Relaxed structures from a DFT study of N on O's site near the interface of SiO2 on the polar faces of GaN

They can include metastable forms and reference structures, such as a clean host or a free molecule. Learned potentials proposed many of the starting structures, and made any amorphous part.

A periodic cell (Ga158H12N151O145Si66, charge +3), relaxed in HSE06:
532
Lattice="11.0371 11.4701 0 -11.9201 11.4701 0 0.483 -0.349 25.1699" pbc="T T T"
N 2.304 8.874 0.428
N -3.056 7.271 0.48
N -3.446 18.691 0.508
N 1.874 20.277 0.51
N 4.613 11.135 0.595
N -2.073 4.211 0.655
N 3.238 5.755 0.708
N 0.123 6.504 0.709
N -6.099 8.026 0.722
N 5.426 8.038 0.684
N -2.556 15.661 0.712
N 5.821 16.361 0.731
N 2.794 17.187 0.736
N -0.322 17.926 0.746
N 1.039 3.481 0.83
N -0.794 9.59 0.804
N -3.825 10.406 0.842
N 7.753 10.389 0.831
N -9.928 11.916 0.805
N 1.443 11.942 0.847
N -5.678 16.365 0.757
N -1.186 21.035 0.836
N -1.087 1.203 0.862
N -6.912 11.098 0.874
N -1.625 12.667 0.915
N -4.745 13.398 0.943
N 6.791 13.412 0.877
N -7.816 14.168 0.941
N 0.562 14.934 0.872
N 3.682 14.193 0.965
Ga -3.453 5.456 1.23
Ga -1.234 7.757 1.238
Ga 4.081 9.374 1.212
Ga -0.339 4.755 1.349
Ga 1.884 7.088 1.262
Ga -4.306 8.578 1.347
Ga 7.218 8.582 1.317
Ga -10.431 10.069 1.344
Ga 1.016 10.104 1.312
Ga 3.281 12.358 1.349
Ga -3.904 16.927 1.283
Ga 1.437 18.488 1.317
Ga -1.653 19.205 1.269
Ga -2.456 2.445 1.39
Ga 2.784 4.019 1.431
Ga 5.003 6.241 1.381
Ga -7.432 9.292 1.371
Ga 6.336 11.604 1.379
Ga -0.809 16.195 1.397
Ga 4.566 17.659 1.387
Ga 0.632 1.704 1.472
Ga -2.058 10.898 1.481
Ga 9.486 10.911 1.481
Ga -5.155 11.613 1.538
Ga -8.201 12.376 1.516
Ga 0.111 13.17 1.513
Ga -2.953 13.914 1.464
Ga -6.051 14.676 1.55
Ga 5.458 14.66 1.513
Ga 2.324 15.447 1.45
N -3.413 5.507 3.228
N 1.901 7.057 3.238
N -1.233 7.785 3.227
N 4.092 9.329 3.209
N -2.507 2.444 3.347
N -0.321 4.73 3.3
N 4.989 6.271 3.314
N -4.299 8.551 3.293
N 7.197 8.55 3.268
N -7.394 9.306 3.32
N -10.446 10.078 3.297
N 1.013 10.075 3.271
N 6.317 11.6 3.333
N 3.235 12.363 3.326
N -0.782 16.189 3.344
N -3.865 16.974 3.265
N 4.547 17.727 3.324
N 1.454 18.508 3.283
N -1.665 19.248 3.252
N 0.611 1.678 3.393
N 2.781 3.987 3.36
N -2.078 10.848 3.408
N 9.431 10.859 3.401
N -5.17 11.601 3.449
N -8.244 12.377 3.43
N 0.13 13.146 3.429
N -2.979 13.913 3.411
N 5.435 14.665 3.424
N 2.323 15.444 3.379
N -6.061 14.672 3.456
Ga -2.097 4.247 3.937
Ga 3.217 5.787 3.946
Ga 0.12 6.533 3.889
Ga -2.972 7.266 3.93
Ga 5.418 8.068 3.918
Ga 2.349 8.828 3.921
Ga -0.743 9.549 3.941
Ga -0.33 17.987 3.927
Ga -3.415 18.742 3.941
Ga -1.181 21.015 3.949
Ga -1.176 1.183 4.004
Ga 1.008 3.482 3.984
Ga -5.152 4.995 3.971
Ga -6.057 8.034 3.972
Ga -3.835 10.312 4.021
Ga 7.644 10.329 3.96
Ga -6.939 11.075 4.04
Ga 4.549 11.088 3.951
Ga -10.021 11.847 4.014
Ga 1.469 11.85 3.964
Ga -1.64 12.638 4.038
Ga 6.766 13.378 3.989
Ga 3.651 14.148 3.998
Ga 0.556 14.939 4.01
Ga -2.553 15.715 3.986
Ga -5.608 16.485 3.995
Ga 2.779 17.23 3.966
Ga 1.889 20.273 3.982
Ga -4.732 13.395 4.062
Ga -7.837 14.179 4.056
N 0.999 3.463 5.914
N -2.106 4.245 5.889
N 3.227 5.765 5.889
N 0.126 6.524 5.861
N -2.977 7.278 5.895
N -6.051 8.045 5.934
N 5.425 8.053 5.889
N -9.137 8.822 5.93
N 2.35 8.831 5.882
N -0.738 9.561 5.897
N 7.638 10.324 5.914
N 4.548 11.09 5.913
N 1.452 11.85 5.916
N 9.849 12.636 5.95
N 6.739 13.386 5.925
N 3.639 14.161 5.946
N 0.551 14.929 5.939
N -2.557 15.712 5.932
N -5.62 16.474 5.94
N 5.866 16.47 5.917
N 2.787 17.229 5.907
N -0.321 17.987 5.893
N -3.419 18.746 5.902
N -1.177 21.024 5.899
N -3.844 10.32 5.965
N -6.938 11.085 5.986
N -10.031 11.848 5.951
N -1.643 12.628 5.986
N -4.753 13.39 5.989
N -7.844 14.169 5.993
Ga -0.333 4.733 6.513
Ga 1.904 7.043 6.494
Ga -1.208 7.79 6.525
Ga 9.412 10.823 6.535
Ga 3.212 12.361 6.546
Ga 8.499 13.924 6.52
Ga 5.421 14.682 6.544
Ga -0.778 16.196 6.543
Ga 1.459 18.494 6.521
Ga -1.657 19.259 6.542
Ga 0.586 1.68 6.567
Ga 2.741 4.006 6.564
Ga -3.424 5.504 6.577
Ga 4.979 6.279 6.572
Ga -4.286 8.541 6.595
Ga 7.186 8.551 6.565
Ga -7.374 9.298 6.607
Ga 4.112 9.314 6.564
Ga 1.014 10.079 6.565
Ga -2.064 10.815 6.571
Ga -5.163 11.598 6.603
Ga 6.316 11.601 6.553
Ga -8.277 12.365 6.589
Ga 0.151 13.137 6.568
Ga -2.982 13.923 6.563
Ga -6.063 14.697 6.59
Ga 2.31 15.456 6.556
Ga -3.87 16.983 6.603
Ga 4.544 17.726 6.58
Ga 0.56 21.543 6.592
N 1.927 7.042 8.422
N 8.476 13.92 8.447
N 1.48 18.503 8.446
N 0.596 1.668 8.519
N 2.708 4.011 8.501
N -0.341 4.709 8.458
N -3.45 5.5 8.541
N 4.983 6.269 8.536
N -1.216 7.792 8.479
N 7.192 8.551 8.531
N 4.124 9.311 8.541
N 1.011 10.085 8.541
N -2.056 10.803 8.528
N 9.428 10.806 8.485
N 6.32 11.605 8.51
N -8.285 12.363 8.543
N 3.2 12.365 8.497
N 0.159 13.13 8.526
N -3.007 13.916 8.492
N -6.079 14.695 8.536
N 5.401 14.693 8.492
N 2.274 15.472 8.495
N -0.79 16.176 8.486
N 4.545 17.729 8.541
N -1.666 19.261 8.495
N -4.28 8.555 8.564
N -7.36 9.305 8.586
N -5.16 11.6 8.565
N -3.892 16.973 8.568
N 0.561 21.55 8.56
Ga 0.159 6.513 8.983
Ga -1.652 12.639 9.025
Ga 9.814 12.639 9.003
Ga -0.294 17.982 9.004
Ga -2.109 4.213 9.112
Ga 2.331 8.791 9.13
Ga -6.936 11.122 9.14
Ga 4.546 11.128 9.112
Ga 6.721 13.412 9.117
Ga -7.883 14.204 9.063
Ga 3.608 14.19 9.052
Ga -2.556 15.685 9.146
Ga 0.966 3.457 9.183
Ga 3.208 5.773 9.178
Ga -2.958 7.264 9.181
Ga -6.019 8.006 9.205
Ga 5.456 8.024 9.202
Ga -0.728 9.531 9.202
Ga -3.813 10.338 9.202
Ga 7.666 10.337 9.155
Ga -10.042 11.855 9.215
Ga 1.468 11.857 9.212
Ga -4.761 13.411 9.155
Ga 0.534 14.925 9.178
Ga 5.824 16.442 9.235
Ga -5.661 16.462 9.249
Ga 2.768 17.23 9.179
Ga -3.418 18.75 9.201
Ga 1.871 20.252 9.15
Ga -1.191 21.007 9.204
N 0.223 6.511 10.848
N 9.776 12.647 10.878
N -1.689 12.651 10.905
N 3.543 14.224 10.936
N -0.231 17.985 10.869
N -7.95 14.226 10.951
N -2.125 4.199 11.05
N 3.22 5.758 11.104
N 2.368 8.796 11.08
N 7.731 10.362 11.104
N 4.532 11.146 11.098
N -4.812 13.405 11.12
N 6.679 13.422 11.065
N -2.578 15.66 11.094
N 2.778 17.231 11.102
N 1.909 20.264 11.103
N 0.89 3.42 11.208
N -2.96 7.249 11.156
N -5.998 8.04 11.227
N 5.476 8.046 11.227
N -0.692 9.477 11.244
N -3.767 10.378 11.195
N -6.951 11.136 11.161
N 0.453 14.9 11.2
N -3.423 18.733 11.181
N -1.149 20.951 11.246
N -10.024 11.86 11.268
N 1.489 11.87 11.267
N -5.712 16.428 11.264
N 5.772 16.42 11.255
Ga -7.372 9.308 11.449
Ga 4.122 9.339 11.459
Ga -0.381 4.837 11.583
Ga -8.234 12.503 11.649
Ga 8.472 13.881 11.649
Ga -0.822 16.307 11.602
Ga 0.408 1.57 11.701
Ga -1.124 7.583 11.655
Ga -1.924 10.904 11.672
Ga 9.523 10.906 11.661
Ga -5.154 11.627 11.736
Ga 6.353 11.627 11.686
Ga 3.305 12.512 11.718
Ga 0.012 13.049 11.667
Ga -3.003 13.87 11.679
Ga -6.217 14.602 11.709
Ga 5.274 14.58 11.714
Ga -1.586 19.062 11.662
Ga 2.697 4.001 11.794
Ga -3.458 5.429 11.765
Ga 1.886 6.999 11.77
Ga -4.204 8.569 11.832
Ga 2.274 15.459 11.781
Ga -3.91 16.92 11.786
Ga 1.438 18.454 11.784
Ga 7.261 8.621 11.883
Ga 1.098 10.032 11.909
Ga 0.622 21.494 11.918
Ga 4.899 6.272 11.966
Ga 4.462 17.721 11.957
O -0.848 6.045 13.033
O -1.299 17.511 13.051
O -0.932 11.788 13.177
O 10.536 11.829 13.162
O 4.434 13.535 13.199
O -7.008 13.564 13.208
H 2.72 3.921 13.329
H 1.655 6.942 13.284
H 2.278 15.395 13.311
H 1.227 18.408 13.3
O 6.224 11.337 13.433
O -3.058 13.32 13.423
O 8.524 13.487 13.418
O -3.276 5.287 13.557
O -5.35 11.147 13.595
O -3.74 16.784 13.582
O -4.011 8.811 13.654
O 7.397 8.959 13.674
O -10.081 9.768 13.685
O 1.486 9.798 13.657
O 4.752 6.361 13.798
O 4.316 17.913 13.777
Si -1.854 5.57 14.227
Si -2.06 12.359 14.234
Si 9.399 12.419 14.234
Si -2.306 17.038 14.241
Si 7.087 10.384 14.389
Si -4.224 10.135 14.491
O -7.839 10.616 14.654
O -2.904 11.027 14.717
O 8.526 11.132 14.714
Si 4.509 13.913 14.8
Si -6.967 14.003 14.781
O -1.281 4.26 14.949
O 3.125 8.073 14.91
Si -9.08 9.532 14.896
Si 2.399 9.515 14.935
O 3.585 10.63 14.947
O 5.593 15.14 14.866
O -5.891 15.212 14.875
O -1.774 15.68 14.913
Si -6.384 11.188 14.963
O 2.669 19.568 14.961
Si 3.905 6.683 15.131
Si 3.453 18.155 15.117
O -1.845 6.817 15.26
O 3.061 14.395 15.332
O 2.352 16.961 15.305
O -2.258 18.258 15.304
O 2.81 5.486 15.401
O -8.389 14.397 15.412
O -0.885 1.687 15.46
O -1.355 13.13 15.457
O -6.451 12.665 15.573
O -5.341 10.179 15.702
O 6.135 10.281 15.711
O 4.985 12.69 15.727
O 0.533 14.952 15.684
O 0.998 3.48 15.757
Si -0.582 3.205 15.942
Si -1.032 14.66 15.913
Si 2.039 15.497 15.921
Si 2.49 4.027 16.001
O -4.136 5.893 16.007
Si 4.758 11.1 15.968
O -4.578 17.414 16.041
Si 6.318 15.827 16.141
Si -5.158 15.89 16.151
O 1.563 9.61 16.301
O -9.785 9.808 16.325
Si -2.966 6.97 16.394
Si -3.374 18.462 16.437
O -6.723 6.806 16.523
O 4.761 6.825 16.547
O -3.254 8.583 16.543
O 8.287 8.583 16.626
O -4.03 14.854 16.646
O 7.464 14.829 16.672
O -0.946 9.924 16.823
O -1.334 21.428 16.806
O 5.179 15.949 17.292
O -6.299 15.968 17.31
Si -2.418 9.676 17.43
Si 9.103 9.725 17.447
O -1.598 14.812 17.444
O -1.142 3.362 17.47
Si 0.521 9.662 17.495
O 4.245 10.83 17.477
O 2.158 15.613 17.505
Si 0.125 21.137 17.462
O 2.626 4.087 17.604
O -3.335 11.009 17.578
O 8.177 11.031 17.655
O -2.405 6.558 17.848
Si 4.809 17.434 17.839
Si 5.254 5.99 17.86
O -2.827 17.978 17.879
Si -2.681 3.25 18.026
Si -3.134 14.721 17.992
O -8.016 12.782 18.248
O 0.148 19.672 18.181
O 0.505 8.261 18.322
O 0.917 10.873 18.504
O -10.541 10.821 18.573
O -4.907 6.481 18.669
O 6.576 6.469 18.706
O -3.471 13.329 18.736
O 8.083 13.344 18.804
Si 2.695 4.977 18.927
O 4.043 5.86 18.928
Si -3.889 11.795 18.875
Si 2.297 16.358 18.907
O 3.602 17.324 18.902
Si -3.374 6.025 19.036
O -2.129 9.242 18.961
O 9.479 9.272 18.965
Si 4.446 11.305 19.01
O -5.518 11.617 18.999
Si 7.585 11.821 18.959
O -3.129 4.423 19.057
O 6.004 11.705 19.135
O -3.598 15.852 19.059
Si -3.813 17.463 19.055
O 1.398 5.889 19.153
O 1.01 17.307 19.191
O 3.58 12.653 19.279
N -7.904 12.71 19.429
Si 0.511 18.803 19.511
Si 0.948 7.382 19.604
O 2.471 15.153 19.945
O 4.008 10.07 19.995
Si 0.755 11.375 20.041
O 2.788 3.842 20.105
Si -10.725 11.326 20.092
Si -6.637 11.407 20.099
O -7.31 9.964 20.205
O 1.754 19.608 20.179
O 1.549 1.455 20.252
O 2.249 8.066 20.263
Si 9.44 10.113 20.349
Si -2.054 10.15 20.309
O -3.349 11.129 20.25
O 8.216 11.144 20.298
O 1.22 12.903 20.276
Si 2.703 13.595 20.276
O -2.914 6.676 20.431
O -0.797 11.145 20.43
Si 2.855 2.334 20.53
O -3.343 18.073 20.46
O 10.761 11.026 20.603
O -0.732 18.685 20.557
O -0.291 7.201 20.651
Si 2.861 9.407 20.941
Si -8.63 9.335 20.994
O 1.654 10.48 21.034
O -9.617 10.627 21.044
Si -1.763 7.423 21.283
Si -2.178 18.841 21.273
O -2.055 9.014 21.435
O -2.527 20.414 21.439
O -6.331 12.05 21.534
O 3.521 13.684 21.661
O -8.283 13.704 21.922
O 4.916 11.528 22.343
O -8.272 8.86 22.474
O 3.246 8.974 22.467
Si -7.036 12.996 22.664
O -1.914 6.855 22.814
Si 4.367 12.952 22.804
O -2.248 18.241 22.799
O 5.762 8.975 23.402
O 4.931 4.473 23.488
O -0.443 4.708 23.476
O 1.145 7.664 23.495
O -5.99 9.06 23.529
O -5.935 13.704 23.543
O -0.879 16.034 23.537
O 4.541 16.057 23.473
O 0.742 18.99 23.532
O -1.452 2.265 23.554
O -3.11 4.334 23.588
O 2.351 5.05 23.556
O -4.582 6.649 23.649
O -2.199 13.698 23.64
O 5.551 13.729 23.596
O -3.564 15.885 23.621
O 1.909 16.409 23.606
O 1.389 1.087 23.665
O 7.006 6.585 23.662
O -7.812 11.839 23.667
O 0.643 12.648 23.743
O 4.312 6.918 23.789
O -3.338 8.732 23.798
Si 2.294 8.728 23.777
O 8.37 8.667 23.836
Ga 5.641 10.718 23.769
O 9.969 10.687 23.811
O -1.787 10.761 23.77
O -4.42 11.248 23.813
O 7.388 11.243 23.783
Ga 0.79 5.928 23.923
Si -3.032 7.163 23.93
O -9.825 10.031 23.925
O 1.613 10.209 23.873
O 3.225 12.511 23.932
O 3.73 18.421 23.853
Si -3.359 18.553 23.938
Si 1.914 20.007 23.85
Si -1.641 3.791 23.996
Ga 6.172 15.466 23.955
Ga -5.308 15.554 23.992
Ga 0.345 17.267 23.97
Ga -0.437 0.894 24.068
Si 3.797 5.404 24.087
Si -5.831 7.607 24.135
Si 5.763 7.581 24.087
Ga -1.096 12.384 24.117
Si -2.149 15.233 24.062
Si 3.34 16.835 24.115
Si 8.498 10.208 24.233
Si -3.218 10.261 24.238
Ga -6.105 10.708 24.182
Si -9.441 11.549 24.226
Si 1.849 11.756 24.262
H 1.548 3.1 24.98
H -0.351 9.346 24.958
H 7.224 13.015 25.025
H 1.057 14.534 25.02
H -0.744 20.8 24.991
H -4.283 12.984 25.092
H -7.203 13.82 25.101
H 4.246 13.859 25.12
